{"compound": "Gd2Ti2O7(100)/c-BN(100)", "method": "r2SCAN+rVV10", "interface dipole Δ [eV]": -1.85}
{"compound": "Mg3Al14O24", "space_group": "Cm, #8", "system": "native aluminum interstitial (Al_i), in the growth that favours it most", "method": "r2SCAN with HSE06 band edges", "remark": "further charges may be stable", "formation energy E_f of the defect with charge +3 for a Fermi level at the top of the valence band [eV]": -11.86}
{"compound": "Os2MnAl", "space_group": "Fm-3m, #225", "system": "Mössbauer signal from 189Os nuclei", "method": "DFT (r2SCAN)", "Os isomer shift relative to a ¹⁸⁹Ir source [mm/s]": -0.06, "Os quadrupole coupling constant [mm/s]": 0.06, "osmium electric field gradient (V_zz) [×10²¹ V/m²]": 0.086, "EFG asymmetry parameter η at the Os site": 0.00}
{"compound": "Ga–O glass (40 at.% Ga and 60 at.% O)", "system": "copper-on-gallium substitution (Cu_Ga), mean over sites", "method": "hybrid DFT (HSE06)", "remark": "this method failed its lab check; a learned potential made the glass", "(0/−) thermodynamic transition level above the valence band edge [eV]": 1.50, "(0/−) thermodynamic transition level below the conduction band edge [eV]": 2.25}
{"compound": "Sc2CoGaC", "space_group": "P4/mmm", "method": "r2SCAN with spin–orbit coupling", "magneto-crystalline anisotropy energy density K_MCA [MJ/m³]": 0.33, "MCA energy [meV per magnetic atom]": 0.15}
{"compound": "BaZnSi", "space_group": "P63/mmc, #194", "system": "positive charge carriers (holes)", "method": "HSE06 with spin–orbit coupling", "Seebeck coefficient (1e+21 cm⁻³ doping, 300 K) [uV/K]": 2}
{"compound": "Zr4FeRu3", "space_group": "P4/mmm, #123", "method": "DFT (r2SCAN)", "critical temperature for antiferromagnetic order [K]": 427, "spin-wave bandwidth [meV]": 362, "maximum magnon velocity [km/s]": 15}
{"compound": "Ba4Ga2O7", "space_group": "P21/c, #14", "system": "carbon-on-oxygen substitution (C_O), site 2a at 0 0 0, in the growth that favours it most", "method": "r2SCAN with HSE06 band edges", "defect formation enthalpy with the Fermi energy at midgap [eV]": 2.87}
{"compound": "BaSrSn", "space_group": "Pnma, #62", "system": "positive charge carriers (holes)", "method": "HSE06 with spin–orbit coupling", "Seebeck coefficient (1e+21 cm⁻³ doping, 300 K) [uV/K]": 8}
{"compound": "monoclinic LaTaO4", "space_group": "P21/c", "system": "interstitial O", "method": "r2SCAN with HSE06 band edges", "remark": "further charges may be stable", "zero-phonon line energy E_ZPL for capture of an electron by the defect with charge -1 [eV]": 2.52, "reorganisation energy λ for electron capture by a centre of charge -1 [eV]": 1.10, "PL band maximum ħω_max for radiative capture of a CBM electron in charge state -1 [eV]": 1.42, "full width at half maximum of the emission band at 300 K for electron capture at charge -1 [eV]": 0.70}
{"compound": "Al0.6875Ga0.3125As/In0.3125Al0.4375Ga0.25As0.3125P0.6875, coherently strained to (001)-oriented GaAs", "method": "HSE06 with spin–orbit coupling", "CBO (In0.3125Al0.4375Ga0.25As0.3125P0.6875 − Al0.6875Ga0.3125As) [eV]": -0.019}
{"compound": "Hf2Ni5Ir", "space_group": "Pbam", "system": "193Ir Mössbauer spectrum", "method": "DFT (r2SCAN)", "nuclear quadrupole splitting of Ir [mm/s]": -2.36, "iridium electric field gradient (V_zz) [×10²¹ V/m²]": -15.1, "EFG asymmetry parameter η at the Ir site": 0.27}
{"compound": "Fe5O7", "space_group": "Cm, #8", "method": "r2SCAN+U shifted to the HSE06 gap", "direct-transition absorption coefficient α(589 nm) [per μm]": 4.7}
{"compound": "CuAuSe3S", "space_group": "P21/m, #11", "method": "DFT (r2SCAN)", "gold electric field gradient (V_zz) [×10²¹ V/m²]": 22.6, "EFG asymmetry parameter η at the Au site": 0.10}
{"compound": "V5Ni4Pt", "space_group": "P4/mmm", "method": "r2SCAN with spin–orbit coupling", "magneto-crystalline anisotropy energy density K_MCA [MJ/m³]": 0.060, "MCA energy [meV per magnetic atom]": 0.0092}
{"compound": "rutile HfO2", "space_group": "P42/mnm", "system": "Zr on Hf's site", "method": "r2SCAN with HSE06 band edges", "remark": "further charges may be stable", "(0/2−) thermodynamic transition level above the valence band edge [eV]": 5.25, "(0/2−) thermodynamic transition level below the conduction band edge [eV]": 0.39, "(2−/4−) thermodynamic transition level below the conduction band edge [eV]": 0.25}